Task: estimate the rev-vdW-DF2 result for FeSe in Cmme (+2.4% equibiaxial strain in (001), other strain components zero).
Answer: magnetic moment 0.00 μB per atom

Q: What does r²SCAN give for Fe$_{2}$PtPdNi$_{4}$ in Pmmm?
A: The magnetic moment is 1.27 μB per atom.

Q: What does GGA-PBE give for ErCoCuB$_{2}$ in I-4m2?
A: The magnetic moment is 0.50 μB per atom.

Task: estimate the GGA-PBE result for MnI$_{2}$ in C2/m (under uniaxial strain of -1.6% in the [010] direction).
Answer: magnetic moment 0.00 μB per atom

Task: estimate the MS2 result for La$_{4}$Mn$_{3}$RuSi$_{4}$ in Pmm2.
Answer: magnetic moment 0.49 μB per atom

Q: What does SCAN give for Mg$_{2}$BiVN$_{4}$ in I-4m2?
A: The magnetic moment is 0.18 μB per atom.

Task: estimate the GGA-PBE result for a two-dimensional structure of MnPS$_{3}$ (remark: not the ground state).
Answer: magnetic moment 1.00 μB per atom

Task: estimate the GGA-PBE result for LuFePt in Imma.
Answer: magnetic moment 0.78 μB per atom

Q: What does PBE+U give for Na$_{5}$CoSO$_{2}$ in P4/mmm?
A: The magnetic moment is 0.22 μB per atom.

Task: estimate the GGA-PBE result for ZnMnNiO4 in Imma.
Answer: magnetic moment 0.14 μB per atom
As measured, ZnMnNiO4 (spinel, Fd-3m) has a saturation moment per atom of 0.124 μB.

Q: What does GGA-PBEsol give for MoCoNi2 in Pmmm (on the lattice of MnCoNi2)?
A: The magnetic moment is 0.00 μB per atom.

Q: What does r2SCAN+rVV10 give for RuCo$_{3}$Si$_{4}$ in R3 (+2% equibiaxial strain in (0001), other strain components zero)?
A: The magnetic moment is 0.28 μB per atom.

Q: What does WC give for Fe$_{3}$Co$_{2}$Ni in P-3m1?
A: The magnetic moment is 2.03 μB per atom.

Task: estimate the rVV10 result for VCl3 in R-3 (remark: not the ground state).
Answer: magnetic moment 0.00 μB per atom

Task: estimate the PW91 result for a two-dimensional structure of VSSe.
Answer: magnetic moment 0.33 μB per atom

Q: What does vdW-DF2 give for Mn$_{2}$ZnS$_{3}$ in C2/c (remark: not the ground state)?
A: The magnetic moment is 1.50 μB per atom.